Computed values

## aqueous [TiO(C2H4O2)(OH)2]²⁻ ion, distorted square pyramidal, singlet, ligand bound by 2 alcohol O; ligand, in any protonation state: ethylene glycol
ωB97M-V/SMD//B3LYP-D4 with no outer waters results
lowest Wiberg bond order from Ti to the ligand's alcohol O: 0.55
highest Wiberg bond order from Ti to the ligand's alcohol O: 0.58
Wiberg bond order from Ti to oxo: 1.61
lowest Wiberg bond order from Ti to hydroxide: 0.60
highest Wiberg bond order from Ti to hydroxide: 0.66